## A15 Ta3Au (space group Pm-3n)
PBEsol results
DOS near E_F (about ±0.4 eV): 1.105 states/eV per atom

## 4Hc-tantalum diselenide (space group P63mc), tantalum-site hafnium (site 1 of 2), 1 of 16 replaced
r2SCAN+D3(BJ) results
remark: doubtful: the cells may differ in a second way, such as a distortion that only some of them made, so their differences needn't come from the stated change
DOS near E_F (about ±0.4 eV): 0.545 states/eV per atom

## MnPd3Zn4 intermetallic (space group P4/mmm)
PBEsol results
DOS near E_F (about ±0.4 eV): 0.427 states/eV per atom
electron spin polarization in an energy window around E_F: -18.97 %
largest single-site spin moment (m_max): 2.968 μB

## titanium tin tantalum selenide TiSnTaSe6 (space group P3m1), tin-site indium, 1 of 4 replaced
HSE06+D3(BJ) results
DOS near E_F (about ±0.4 eV): 0.255 states/eV per atom

## zirconium iridium platinum silicide Zr2Ir3PtSi4 (space group P-4m2), neutral antisite zirconium on the iridium sublattice (4-fold site), cell size N_atoms = 40
AM05 results
DOS near E_F (about ±0.4 eV): 0.376 states/eV per atom

## cobalt nickel sulfide Co5NiS8 (space group I-4m2)
HSE06 results
DOS near E_F (about ±0.4 eV): 0.359 states/eV per atom

## FePt3 intermetallic (space group P4/mmm), platinum-site silver (site 1 of 2), 1 of 24 replaced
HSE06 results
DOS near E_F (about ±0.4 eV): 0.439 states/eV per atom
total spin moment m_s of the cell: 0.000 μB
largest single-site spin moment (m_max): 3.900 μB

## calcium copper aluminum germanide Ca2Cu3AlGe4 (space group P-4m2), neutral interstitial oxygen, cell size N_atoms = 30
AM05 results
DOS near E_F (about ±0.4 eV): 0.294 states/eV per atom

## nickel indium telluride NiIn2Te4 (space group I-4)
PBEsol results
DOS near E_F (about ±0.4 eV): 0.668 states/eV per atom

## MgPd3Au3 (space group P63/m)
PBEsol results
DOS near E_F (about ±0.4 eV): 0.342 states/eV per atom

## TiAu9 intermetallic (space group C2/m), gold-site indium (site 2 of 5), 1 of 27 replaced
PBEsol results
DOS near E_F (about ±0.4 eV): 0.429 states/eV per atom

## MgAu6Zn5 intermetallic (space group C2/m)
SCAN+rVV10 results
DOS near E_F (about ±0.4 eV): 0.231 states/eV per atom

## MgTaNi2 intermetallic (space group P4/mmm), tantalum-site niobium, 1 of 8 replaced
PBEsol results
DOS near E_F (about ±0.4 eV): 0.715 states/eV per atom

## tantalum niobium oxide TaNb2O6 (space group P42/mnm)
r2SCAN+D3(BJ) results
DOS near E_F (about ±0.4 eV): 0.284 states/eV per atom

## Ca3Mg7Zn2 intermetallic (space group C2/m)
HSE06 results
DOS near E_F (about ±0.4 eV): 0.491 states/eV per atom

## hafnium titanium tantalum nitride Hf3Ti4TaN8 (space group R-3m), neutral antisite titanium on the hafnium sublattice, cell size N_atoms = 32
HSE06 results
DOS near E_F (about ±0.4 eV): 0.321 states/eV per atom